Calculated properties

InGaZnO4 (amorphous, low density, 5.24 g/cm³), O atom (bonded to 3 Ga; to 3 Ga and 1 Zn without the defect; 1.67 Å from the defect) at interstitial H (charge -1; as a hydroxyl; nearest metals In at 2.6 Å, In at 2.6 Å, Ga at 2.7 Å, Ga at 2.8 Å and In at 2.8 Å) by LAK on r²SCAN geometries (remark: such values missed their lab check; a learned potential made the glass; metals trap two of the electrons, and in HSE06 such forms are almost never as stable as charge +1) => ¹⁷O quadrupolar coupling constant C_Q -2.92 MHz